formula; space group; system; theory; remark; defect formation energy [eV]
La3Ni2N3P2; I4/mmm; neutral N interstitial, 50-atom cell, from the pure elements; r2SCAN+rVV10; -; 0.27
InGa6P5As2; R3m; neutral P vacancy (site 1 of 5), 42-atom cell, from the pure elements; PET-OMat-S (machine-learned potential); -; 3.17
Ti3Nb2Ru6Al; #25; neutral niobium-site vacancy (V_Nb) (site 1 of 2), 24-atom supercell, referenced to the pure elements; DFT-LDA; doubtful: it includes the strain energy of another functional's geometry; 3.04
Sr2AgCu3P4; #115; neutral silver interstitial (Ag_i), 30-atom supercell, referenced to the pure elements; DFT (PBEsol); doubtful: it relaxed to a cell whose proportions differ from the given one's by over 8%; 2.17
ordered Sn0.3125Ge0.5625Si0.125; #8; neutral germanium-site vacancy (V_Ge) (site 7 of 9), 48-atom supercell, referenced to the pure elements; PET-OMat-S (machine-learned potential); -; 2.32
TaW4; #87; neutral tungsten-site vacancy (V_W), supercell of 25 atoms, under tantalum-rich conditions; HSE06 hybrid DFT; doubtful: it includes the strain energy of another functional's geometry; 4.67
Ru2NiCuAl2; P4mm; neutral Ni-on-Cu antisite, 24-atom cell, from the pure elements; r2SCAN+rVV10; -; -0.11
Pd15AuSn4; #123; neutral palladium-site vacancy (V_Pd) (site 1 of 6), 40-atom supercell, referenced to the pure elements; PET-MAD-S 1.6 (machine-learned potential); -; 1.33
SrPbTeO6; #149; neutral oxygen-site vacancy (V_O), 27-atom supercell, referenced to the pure elements; HSE06 hybrid DFT; -; 2.33
TaNb2AsP2; #44; neutral arsenic interstitial (As_i), 48-atom supercell, referenced to the pure elements; r2SCAN meta-GGA; -; 4.55
Pb2SeTe; C2/m; neutral Se vacancy (site 1 of 2), 36-atom cell, from the pure elements; r2SCAN meta-GGA; -; 2.64
Ti2Mo2SSe7; #156; neutral titanium-site vacancy (V_Ti) (site 2 of 2), 36-atom supercell, referenced to the pure elements; MS-PBEl; doubtful: it includes the strain energy of another functional's geometry; 4.54